DFT results

compound & symmetry & system & method & remark & defect formation enthalpy ΔH$_f$ [eV] \\
\hline
W3MoS8 & Pmm2 & neutral S-on-W antisite (site 1 of 3), 24-atom cell, from the pure elements & MACE-MPA-0+D3(BJ) (machine-learned potential) & - & 5.08 \\
monoclinic Mg$_2$GeSiN$_4$ & Pc & neutral N-site vacancy (site 4 of 4), 32-atom cell, chemical potentials of the pure elements & SevenNet-l3i5 (machine-learned potential) & - & 3.95 \\
orthorhombic Ga$_3$AlPAs$_3$ & Amm2 & neutral As self-interstitial, 32-atom cell, chemical potentials of the pure elements & DFT (LDA) & doubtful: it includes the strain energy of another functional's geometry & 2.78 \\
rhombohedral MgCdS$_2$ & R$\bar{3}$m & neutral O at an interstitial site, 28-atom cell, chemical potentials of the pure elements & vdW-DF-cx & - & -0.96 \\
tetragonal TiZrN$_2$ & P4/mmm & neutral H at an interstitial site, 32-atom cell, chemical potentials of the pure elements & DFT (PBE) & - & 1.73 \\
tetragonal ScAlN$_2$ & P4/mmm & neutral N-site vacancy (next to 2 Al and 4 Sc), 32-atom cell, chemical potentials of the pure elements & PET-OMat-S (machine-learned potential) & - & 3.53 \\
monoclinic Li$_5$PCl$_2$ & P2/m & neutral Li-site vacancy (site 3 of 5), 32-atom cell, chemical potentials of the pure elements & r2SCAN+D4 & doubtful: it includes the strain energy of another functional's geometry & 1.98 \\
W3MoSe8 & P-6m2 & neutral W vacancy (site 1 of 2), 36-atom cell, from the pure elements & MACE-MPA-0 (machine-learned potential) & doubtful: it includes the strain energy of another functional's geometry & 2.84 \\
monoclinic VSnSe$_4$ & P2/m & neutral Cu at an interstitial site, 24-atom cell, chemical potentials of the pure elements & SevenNet-0 (machine-learned potential) & doubtful: it includes the strain energy of another functional's geometry & 0.24 \\
TiMoN2 & P63/mmc & neutral Ti vacancy, 32-atom cell, from the pure elements & DFT (PBEsol) & - & 3.86 \\
triclinic Te$_{11}$Se & P1 & neutral Se-on-Te antisite (site 1 of 6), 36-atom cell, Te-rich growth conditions & MACE-MPA-0 (machine-learned potential) & doubtful: it relaxed to a cell whose proportions differ from the given one's by over 8% & 0.03 \\
GeAsSe & - & neutral As vacancy in a sheet, 24-atom cell, from the pure elements & DFT (r2SCAN) & - & 1.95 \\